SiI₃CH₂CHCH₂ on the silicon-terminated PtSi(011) surface, Miller index referred to axes b < a < c by optB88-vdW//rev-vdW-DF2 (remark: the same calculation in rev-vdW-DF2 missed its lab check on binding energies) → harmonic free energy of adsorption at 10 Pa and 200 °C -0.47 eV, harmonic free energy of adsorption at 10 Pa and 300 °C -0.14 eV, harmonic free energy of adsorption at 10 Pa and 400 °C 0.19 eV
hydroxylated α-cristobalite SiO₂(101) with 4.9 single silanols per nm², etch step (*O)3SiF + HF(g) + H2O(g) → (*O)2SiF2 + *OH + H2O(g) (HF breaking the Si-O back bond, with H2O as the proton's relay), 1.63 nm² supercell by ωB97M-V//r2SCAN+rVV10 with a CCSD(T) cluster correction (remark: r2SCAN+rVV10 missed its lab check on barriers; a better way to the gas may need less; a lower path may exist) → overall activation energy with desorption included, taken as the largest climb from any state to a later one 1.48 eV
gaseous WCl5(NCMe)⁻, triplet, anion of: (acetonitrile)pentachlorotungsten by r2SCAN-D4//ωB97X-D3(BJ) (remark: the singlet is spin-contaminated, so the true gap is probably about twice this) → electronic energy difference (singlet minus triplet) 0.27 eV
interstitial O in a-InGaZnO₄ at a reduced density of 5.53 g/cm³, at a site where it rests at charge 0 as a peroxide ion, with O bonded to Zn at 2.06 Å, Ga at 2.23 Å, In at 2.43 Å, and O bonded to Zn at 2.03 Å, In at 2.19 Å, Fermi level at the conduction band minimum, against ½O2 by HSE06 (relaxed in HSE06) (remark: a learned potential made the glass; not checked against measurements, and a related check on crystals missed; one site in one model) → energy of formation for charge state -1 -0.06 eV, energy of formation for charge state -2 -1.03 eV
In-Ga-Zn oxide (amorphous, 5:1:6 metal atomic ratio), O atom (bonded to 1 Ga and 3 Zn; 3.49 Å from the defect) at interstitial H (charge +1; as a hydroxyl; nearest metals Zn at 2.5 Å, In at 2.6 Å, In at 2.7 Å, In at 3.1 Å and Ga at 3.2 Å) by DFT-r2SCAN (remark: such values missed their lab check; a learned potential made the glass) → ¹⁷O NMR quadrupolar coupling parameter C_Q -2.26 MHz, electric-field-gradient (EFG) asymmetry η 0.81
4H-SiC [P63mc], interstitial H next to interstitial H, 4H polytype, charge -1, spin 1/2, about C1 symmetry, nucleus: C with 4 Si at 1.88 to 1.95 Å and 1 H at 2.10 Å, 2.1 Å from the atom with the most spin by PBEsol on HSE06 geometries (remark: this charge is never the stable one) → carbon-13 contact hyperfine coupling 21.1 MHz, axial component b of the carbon-13 hyperfine tensor (A∥ = a + 2b) 3.80 MHz, atomic spin population (Voronoi partitioning) 0.037 electrons
monoclinic HfO₂, arsenic substitutional on oxygen (As_O), oxygen site having 3 hafnium neighbours, mean distance 2.08 Å, excess of spin-up over spin-down worth 0 μB at charge +5 and 1 μB at charge +4, charge +4 relaxed to a metastable form by DD-r2SCAN (remark: it has rearranged away from the named sites; one charge is never the lowest (negative U)) → mass-weighted structural difference ΔQ = (Σ m_i ΔR_i²)^½ between charge states +5 and +4 6.49 amu^½ Å, ΔR_max between charge states +5 and +4 0.50 Å
Hf-alloyed BaTiO₃ perovskite with 6 Hf on the Ti sublattice per 8 formula units, unstressed P4mm structure, one quasi-random configuration, a ≤ b ≤ c in pseudocubic notation by PBEsol on r2SCAN+rVV10 geometries (remark: this method missed its lab check) → high-frequency dielectric constant along a 5.04, ion-clamped dielectric constant along b 5.04, clamped-ion dielectric constant in the c direction 4.87
CHCHCHCHCH on the (101̄1) surface of ruthenium by r2SCAN+rVV10//rev-vdW-DF2 (remark: the same calculation in rev-vdW-DF2 missed its lab check) → formation energy relative to CH₄(g) and H₂(g) 3.52 eV
CH₂CNH* → CH₂CN* + H* step on the Ni-terminated δ-Ni₂Si(100) slab (axes b < a < c) by harmonic transition-state theory on RPBE//rev-vdW-DF2 → 200 °C forward rate constant, log10(k/s⁻¹) 4.5, 300 °C forward rate constant, log10(k/s⁻¹) 6.2, 400 °C forward rate constant, log10(k/s⁻¹) 7.4, 300 °C reverse rate constant per site at unit coverages, log10(k/s⁻¹) 4.2, log₁₀ of the surface reaction probability per collision from the gas phase at 300 °C -1.6
atomic H adsorbed on bare zinc-blende ZnS(110), coverage 0.82 per nm² by r2SCAN+rVV10 (remark: a bond of the surface opens) → shortest H-S bond length between adsorbate and surface 1.34 Å
glassy Ga₂O₃, Ga atom (bonded to 4 O; 3.67 Å from the defect) at interstitial H (charge +1; as a hydroxyl; nearest metals Ga at 2.4 Å, Ga at 2.4 Å, Ga at 2.7 Å, Ga at 2.7 Å and Ga at 2.7 Å) by DFT-r2SCAN (remark: such values missed their lab check; a learned potential made the glass) → ⁷¹Ga quadrupole coupling constant (C_Q) -18.5 MHz, electric-field-gradient (EFG) asymmetry η 0.58
Si₃H₈* + Br* → SiH₃SiH₂SiH₂* + HBr* on Si-terminated Mo₃Si(110) by harmonic transition-state theory on r2SCAN+rVV10//rev-vdW-DF2 (remark: the same calculation in rev-vdW-DF2 missed its lab check on barriers) → log₁₀(k_1/s⁻¹), forward step, per site with θ = 1 for each adsorbed reactant, T = 200 °C 1.9, log₁₀(k_1/s⁻¹), forward step, per site with θ = 1 for each adsorbed reactant, T = 300 °C 3.7, log₁₀(k_1/s⁻¹), forward step, per site with θ = 1 for each adsorbed reactant, T = 400 °C 5.0
polar orthorhombic (Pca21) ZrO2 with Y on 6.25% of the cation sites and Ta on 6.25% of the cation sites, (001) film at 0% biaxial strain, one quasi-random Zr28Y2Ta2O64 cell, uniform polarization reversal through the tetragonal structure by DFT-r2SCAN (remark: not checked against measurements; probably an upper bound) → energy barrier for polarization reversal 39.5 meV per formula unit
bare Cu(110) following nitrogen adsorption, 11.2 × 10¹⁴ cm⁻² N added, removal of one surface atom as Cu(g), 0.72 nm² supercell by rev-vdW-DF2//r2SCAN+rVV10 (remark: not checked against measurements; a rebuilt layer, which a real surface needn't reach; an upper bound) → lowest removal energy found among the sites, with any ligands supplied by the surface 3.79 eV
Al₇BN₈ [#8], magnesium substitutional on boron (Mg_B), alloy with ordered site occupancies by DD-RSH-CAM (remark: this method missed its lab check on levels) → zero-phonon line for electron capture in charge state 0 4.95 eV, d_FC (electron capture, initial charge state 0) 0.93 eV, mean phonon energy E_ph for capture of an electron by the 0 charge state 76 meV, Huang–Rhys factor (lower bound) for electron capture in the 0 charge state 12.3, classical barrier for nonradiative electron capture in the 0 charge state 4.35 eV, PL peak position for radiative electron capture by the 0 charge state 4.02 eV